First-principles data

GeSb3Se6 (R3, rhombohedral) by r²SCAN+rVV10 -> states at Fermi level with spin-orbit coupling 0.30 per eV per atom
Ba6AsSe2I3 (C2/m, monoclinic) by r²SCAN+rVV10 -> states at Fermi level with spin-orbit coupling 0.39 per eV per atom
Po2Se (P63mc, hexagonal) by r²SCAN+rVV10 -> states at Fermi level with spin-orbit coupling 0.19 per eV per atom
Y6SnBi2Te3 (C2/m, monoclinic) by r²SCAN+rVV10 -> states at Fermi level with spin-orbit coupling 0.31 per eV per atom
SrMg2CuAu4 (R-3m, rhombohedral) by r2SCAN meta-GGA -> states at Fermi level with spin-orbit coupling 0.30 per eV per atom
Ti5Pt6Cu (Immm) by r2SCAN meta-GGA -> states at Fermi level with spin-orbit coupling 0.55 per eV per atom, cohesive energy with spin-orbit coupling 5.73 eV/atom
K3Pa3PuTe8 (R-3m) by r²SCAN+rVV10 -> states at Fermi level with spin-orbit coupling 0.84 per eV per atom
Mn2RhTe6 (P-31m) by r²SCAN+rVV10 -> states at Fermi level with spin-orbit coupling 0.23 per eV per atom
Fe3RhSb8 (P2/m, monoclinic) by r2SCAN meta-GGA -> states at Fermi level with spin-orbit coupling 0.28 per eV per atom
Ti2TaSb (P4/mmm, tetragonal) by r2SCAN meta-GGA -> states at Fermi level with spin-orbit coupling 0.67 per eV per atom
YGaSn2 (P4/mmm, tetragonal) by r2SCAN meta-GGA -> states at Fermi level with spin-orbit coupling 0.35 per eV per atom
K2ThPuTe4 (P2/m, monoclinic) by r²SCAN+rVV10 -> states at Fermi level with spin-orbit coupling 0.66 per eV per atom